{"compound": "orthorhombic perovskite VScO3", "system": "(001) slab, film 10.0 angstroms in thickness", "method": "DFT (PBEsol)", "surface energy [J/m²]": 1.62}
{"compound": "Rb2HfCl6", "space_group": "R-3", "system": "(0001) surface, 11.6 Å film", "method": "MS-PBEl", "remark": "doubtful: it includes the strain energy of another functional's geometry", "surface energy [J/m²]": 0.02}
{"compound": "CuAu3Mg2", "space_group": "Cmmm", "system": "(010) slab, film 13.4 angstroms in thickness", "method": "DFT (PBEsol)", "surface energy [J/m²]": 1.07}
{"compound": "AgZr4", "space_group": "I4/m", "system": "(110) slab, film 10.0 angstroms in thickness", "method": "DFT (PBEsol)", "surface energy [J/m²]": 2.29}
{"compound": "B1 scandium monoselenide", "system": "(110) slab, film 21.0 angstroms in thickness", "method": "DFT-LDA", "remark": "doubtful: it includes the strain energy of another functional's geometry", "surface energy [J/m²]": 1.05}
{"compound": "Al3ZnRu2", "space_group": "P4/mmm", "system": "(110) slab, film 8.8 angstroms in thickness", "method": "DFT-LDA", "remark": "doubtful: it includes the strain energy of another functional's geometry", "surface energy [J/m²]": 1.91}
{"compound": "In2Rh3Mg", "space_group": "P-3m1", "system": "(10-10) slab, film 7.7 angstroms in thickness", "method": "DFT-LDA", "remark": "doubtful: it includes the strain energy of another functional's geometry", "surface energy [J/m²]": 2.21}
{"compound": "HfBe2", "space_group": "P6/mmm", "system": "(11-20) slab, film 15.1 angstroms in thickness", "method": "r²SCAN+SOC", "remark": "doubtful: it includes the strain energy of another functional's geometry", "surface energy [J/m²]": 2.73}
{"compound": "Zn2CuTi3", "space_group": "P4/mmm", "system": "(110) slab, film 7.8 angstroms in thickness", "method": "hybrid DFT (HSE06)", "remark": "doubtful: it includes the strain energy of another functional's geometry", "surface energy [J/m²]": 1.87}
{"compound": "ScZrRu2", "space_group": "Fm-3m", "system": "(110) surface, 6.8 Å film", "method": "SevenNet-0 (machine-learned potential)", "surface energy [J/m²]": 1.79}
{"compound": "Al6Ga2Co", "space_group": "Immm", "system": "(001) slab, film 12.5 angstroms in thickness", "method": "DFT (PBEsol)", "surface energy [J/m²]": 1.00}
{"compound": "InZn2La", "space_group": "Pmma", "system": "(001) slab, film 7.7 angstroms in thickness", "method": "SevenNet-l3i5 (machine-learned potential)", "surface energy [J/m²]": 0.29}